[r2SCAN meta-GGA] NaCa5Nb6O19 (space group P21) (remark: with most of the surface rearranged): elongation ratio of the Wulff shape = 1.02, Wulff shape flatness = 1.61, percentage of total facet area from the dominant form in the equilibrium morphology = 44 %, ⟨γ⟩_Wulff = 0.97 J/m^2, formation energy ΔEf for a 5 nm crystallite = -2.960 eV atom⁻¹, Wulff crystal sphericity = 0.85
[r2SCAN meta-GGA] tetragonal Sr2La2Sc6Ru2Sn4N (space group P4/mmm, No. 123) (remark: the magnetic order is undecided): net magnetization = 0.02 Bohr magnetons per atom
[r2SCAN meta-GGA] tetragonal TiRu4AlSi2 (space group P4/mmm, No. 123): net magnetization = 0.00 Bohr magnetons per atom
[r2SCAN meta-GGA] orthorhombic BaGe (space group Cmcm, No. 63): bulk modulus = 32 GPa
[r²SCAN+D4] rhombohedral Sc2TiC2Bi2 (space group R-3m, No. 166): formation energy per atom = -0.66 eV atom⁻¹
[r2SCAN meta-GGA] (0001)-oriented trigonal NaY2S3 surface (space group P-3m1, No. 164): γ_surf = 0.59 J/m^2
[r²SCAN+rVV10] rhombohedral ZnGe4(AsO4)6 (space group R-3, No. 148): formation energy per atom = -1.50 eV atom⁻¹
[HSE06 hybrid DFT] hexagonal B2O2S (space group P63/mcm, No. 193): computed electronic band gap = 5.37 eV
[r2SCAN meta-GGA] NaIr5Zn2Al2As (space group I4/mmm): formation energy per atom = -0.59 eV atom⁻¹
[r2SCAN meta-GGA] tetragonal AcTh2NbO8 (space group I-42m, No. 121): computed electronic band gap = 4.13 eV
[r2SCAN meta-GGA] rock-salt YS (space group Fm-3m, No. 225): net magnetization = 0.00 Bohr magnetons per atom
[r²SCAN+U] MgNiTi2O6 (space group R3): shear modulus G = 94 GPa, modulus of elasticity in tension = 242 GPa
[r²SCAN+rVV10] (10-11)-oriented trigonal La2RuIr3 surface (space group P-3m1, No. 164): γ_surf = 1.92 J/m^2
[r²SCAN+rVV10] trigonal SbSe2 (space group P-3m1, No. 164): theoretical density = 5.83 g/cm^3, atomisation energy per atom = 2.92 eV atom⁻¹, DOS(EF) = 0.523 per eV per atom
[r²SCAN+D4] rhombohedral Bi4AuTe3 (space group R-3m, No. 166): net magnetization = 0.00 Bohr magnetons per atom
[r2SCAN meta-GGA] orthorhombic NdNiGe (space group Pnma, No. 62) (remark: 4f moments left out): net magnetization = 0.00 Bohr magnetons per atom